Simulation summary

| crystal | system | theory | result |
|---|---|---|---|
| solid Al(tmeda)H3 | chain structure, space group P21/c, 4 formula units per primitive cell | rev-vdW-DF2 | mass density 1.013 g/cm^3; lattice parameter along the unique axis 10.010 Å; lowest optical phonon frequency at q = 0 27 cm⁻¹ |
| wurtzite AlN with 16.7% Be and 16.7% Ge on the cation sublattice | fully relaxed Al32Be8Ge8N48 supercell, one special quasi-random structure | r²SCAN+rVV10 | ρ 3.770 g/cm^3; effective polar phonon frequency (⊥ c) 633 cm⁻¹; effective polar phonon frequency along the c axis 597 cm⁻¹ |